{"formula": "NaS2Sn", "sg": "R-3m, #166", "xc": "r²SCAN", "density ρ [g/cm³]": 3.89, "decomposition energy (negative if stable) [meV atom⁻¹]": 90, "crystal binding energy relative to isolated atoms [eV per atom]": 3.37, "total DOS at the Fermi energy [per eV per atom]": 0.58}
{"formula": "Ba4ORbSb3", "sg": "I4/mcm, #140", "xc": "r2SCAN+rVV10", "ΔH_f [eV per atom]": -1.57}